1. Y0.733Ca0.267Ge (space group Cmcm, orthorhombic), substitutionally disordered alloy: DFT-r2SCAN volume 23.1 A^3/atom
2. VMgCuO4 (space group Cmcm, orthorhombic), Mg vacancy defect (Va_Mg): r2SCAN with HSE06 band edges (remark: further charges may be stable) (−1/−2) charge transition level above the VBM 1.37 eV, (−1/−2) charge transition level below the CBM 1.27 eV
3. GeNb2O6 (space group Cc, monoclinic): DFT-r2SCAN Nb–O nearest-neighbor distance 1.81 Å, Ge–O nearest-neighbor distance 1.90 Å
4. BaAl2Si2O8 (barium aluminum silicate) (space group P-3, trigonal), (10-10)-oriented surface, top layer a half layer of BaO2, then AlSiO: DFT-r2SCAN surface energy 1.30 J/m²
5. RuYNaH6 (space group F-43m, cubic), substitutional Co on the Ru site (Co_Ru), in the growth limit that most favours this defect: r2SCAN with HSE06 band edges (remark: further charges may be stable) defect formation energy with EF halfway between the VBM and CBM 0.07 eV
6. Ba2Ga2SiO7 (space group P21), (001) surface, ending in BaO over GaO, from the bulk band edges: DFT-HSE06 E_vac − E_VBM 6.32 eV
7. GeO (germanous oxide) (space group Pca2_1, orthorhombic), H interstitial (H_i): r2SCAN+rVV10 with HSE06 band edges (remark: further charges may be stable) (+1/−1) charge transition level above the VBM 1.16 eV, (+1/−1) charge transition level below the CBM 1.55 eV
8. ICl3 (space group P21/c), interstitial H: r2SCAN+rVV10 with HSE06 band edges number of unpaired electrons in the +1 charge state 0.00, number of unpaired electrons in the 0 charge state 1, number of unpaired electrons in the -1 charge state 0.00
9. beta-trisilicon tetranitride (space group P6_3/m, hexagonal), O-P pair (O_N–P_Si): DFT-HSE06 metastable (+2/+1) charge transition level above the VBM 2.03 eV, metastable (+2/+1) charge transition level below the CBM 3.75 eV, metastable (+1/0) charge transition level above the VBM 1.57 eV, metastable (+1/0) charge transition level below the CBM 4.21 eV, metastable (0/−1) charge transition level above the VBM 4.81 eV, metastable (0/−1) charge transition level below the CBM 0.97 eV
10. ZnGa1.5Rh0.5O4 (space group Fd-3m, cubic), substitutionally disordered alloy: DFT-r2SCAN volume 10.5 A^3/atom
11. 4H-carborundum, Al-O pair (Al_Si–O_C): DFT-HSE06 binding energy of the complex (EF at the VBM, > 0 is attractive) 1.66 eV, binding energy of the complex (EF at midgap, > 0 is attractive) 1.82 eV, binding energy of the complex (EF at the CBM, > 0 is attractive) 0.75 eV, binding energy of the complex (neutral pair from neutral constituents, > 0 is attractive) 3.48 eV
12. Sr(SCN)2 (strontium thiocyanate) (space group C2/c, monoclinic), substitutional O on the N site (O_N): r2SCAN with HSE06 band edges 300 K emission peak width (FWHM) for capture of a CBM electron by the +1 charge state 0.77 eV
13. Ba10P6O24S (space group P-3, trigonal), (0001)-oriented surface, top layer Ba, then 3 O: DFT-r2SCAN average surface stress (fxx + fyy)/2 (positive in tension) 0.3 N/m
14. Eu(NO3)3 (space group P21/c): r2SCAN+rVV10 E_exf 14.0 meV/Å^2, energy of exfoliation 16 meV atom⁻¹, depth of the monolayer valence band maximum below the vacuum level 8.23 eV, monolayer electron affinity 7.86 eV
15. ordered Mg0.75Zn0.25O (space group Cmmm, orthorhombic), substitutional Li on the Mg site (Li_Mg), Wyckoff position 2a (0, 0, 0): r2SCAN with HSE06 band edges (remark: further charges may be stable) number of unpaired electrons in the 0 charge state 1, number of unpaired electrons in the -1 charge state 0.00
16. Sr4As2O (space group I4/mmm, tetragonal), substitutional N on the O site (N_O): r2SCAN+rVV10 with HSE06 band edges (remark: further charges may be stable) number of unpaired electrons in the 0 charge state 1, number of unpaired electrons in the -1 charge state 0.00
17. perovskite barium metastannate, H interstitial (H_i): DD-RSH-CAM (+1/0) charge transition level above the VBM 3.70 eV, (+1/0) charge transition level below the CBM 0.00 eV
18. delafossite CuLaO2 (space group R-3m, rhombohedral), substitutional Co on the Cu site (Co_Cu): r2SCAN with HSE06 band edges number of unpaired electrons in the +1 charge state 3, number of unpaired electrons in the 0 charge state 2, number of unpaired electrons in the -2 charge state 2
19. BiPd6La (space group P4/mmm, tetragonal), (001)-oriented surface, top layer PdBi, then 2 Pd and, on the other side, top layer 2 Pd, then LaPd: DFT-r2SCAN avg. surface energy γs 1.20 J/m², average of the principal surface stresses (mean of both faces, tension positive) 1.5 N/m
20. GeAs2Te4 (space group R-3m, rhombohedral), Ge vacancy (Vac_Ge) diffusion, ion charge: 2, path: the easiest: r2SCAN+rVV10 on a learned potential's paths E_mig 1.84 eV
21. ScS0.233P0.767 (space group Fm-3m, cubic), substitutionally disordered alloy: DFT-r2SCAN formation enthalpy -1.84 eV atom⁻¹
22. theta-aluminum(III) oxide, H interstitial (H_i): DFT-HSE06 defect magnetic moment μ in the q = +1 state 0 μB, defect magnetic moment μ in the q = -1 state 0 μB
23. zincblende boron monoarsenide, C-C pair (C_As–C_As): DFT-r2SCAN metastable (0/−1) charge transition level above the VBM 0.26 eV, metastable (−1/−2) charge transition level above the VBM 0.11 eV
24. Ni2Sr3O6 (space group R-3c, rhombohedral), neutral O vacancy defect (Vac_O), under oxygen-rich conditions: r2SCAN+U change in net magnetisation 0.0 μB
25. MgCdO2 (space group R-3m), (10-17) surface, ending in half a plane of Cd over O: DFT-r2SCAN calculated band gap energy at the crystal face 1.42 eV
26. Bi2SrO6 (space group P-31m, trigonal), substitutional La on the Sr site (La_Sr), chemical potentials set by the host's decomposition products: r2SCAN with HSE06 band edges (remark: further charges may be stable) formation energy (charge +1, Fermi level at VBM) -2.25 eV
27. CoPd8 (space group I4/mmm), (100) surface, ending in half a plane of CoPd2 over 3 Pd: DFT-r2SCAN perpendicular relaxation of the outermost cobalt atoms away from the slab's central plane -0.35 Å, perpendicular relaxation of the outermost palladium atoms away from the slab's central plane -0.11 Å
28. zincblende zinc monosulfide (space group F-43m, cubic), Cl-Cl pair (Cl_S–Cl_S): DFT-r2SCAN (remark: the host may rearrange around Cl_S–Cl_S(0)) metastable (+1/0) charge transition level above the VBM 1.84 eV
29. Cr1.5Nb0.5B3 (space group Cmcm, orthorhombic), substitutionally disordered alloy: DFT-r2SCAN volume 8.6 A^3/atom
30. AuYS2 (space group R-3m, rhombohedral), Au vacancy defect (Vac_Au), in the growth limit that most favours this defect: r2SCAN+rVV10 with HSE06 band edges formation energy (charge +1, Fermi level at VBM) 1.90 eV, formation energy (charge 0, Fermi level at VBM) 1.39 eV, formation energy (charge -1, Fermi level at VBM) 1.47 eV
31. Ba2SeS (space group R-3m), interstitial H: DFT-HSE06 (+1/−1) charge transition level above the VBM 1.92 eV, (+1/−1) charge transition level below the CBM 0.98 eV
32. In4PdCa (space group Cmcm, orthorhombic), (100)-oriented surface, top layer In4PdCa, then In4PdCa: DFT-r2SCAN perpendicular relaxation of the outermost calcium atoms away from the slab's central plane -0.10 Å, perpendicular relaxation of the outermost palladium atoms away from the slab's central plane -0.13 Å